DFT results

| Formula | Theory | Ru-C bond length in the transition state (breaking bond) [Å] | ν‡ (magnitude of the imaginary frequency, fixed slab) [cm⁻¹] | net charge on the adsorbate at the saddle point (Bader partitioning) [e] | Zero-point energy correction to the forward activation energy [eV] |
|---|---|---|---|---|---|
| reaction Ru(C2H5)(Cp)* → Ru(C2H5)* + (Cp)* on Ru(0001) | rev-vdW-DF2 | 2.84 | 148 | -0.29 | -0.03 |